Computed values

Q: What does r2SCAN+rVV10 give for the ligand transfer F* + TiCl4 → Cl* + TiFCl3, which hands Cl to a top Li atom (originally bonded to 5 F) on (100) facet of LiF (1.18 nm² cell) (remark: the saddle covers only part of the step)?
A: The Cl-Li separation at the saddle point (bond formed in the reaction) is 2.68 Å, the Ti-F separation at the saddle point (bond formed in the reaction) is 2.87 Å, the r(Ti-Cl) at the TS, bond broken is 2.18 Å, the r(F-Li) at the TS, bond broken is 2.03 Å and the minimum possible magnitude of the TS imaginary frequency is 79 cm-1.